Simulation summary

TaW6 (C2/m) | PET-MAD-S 1.6 (machine-learned potential) | V/N: 16.2 Å^3/atom